Calculated properties

Task: estimate the r2SCAN meta-GGA result for orthorhombic Ni5Sn (#65).
Answer: formation energy per atom -0.04 eV per atom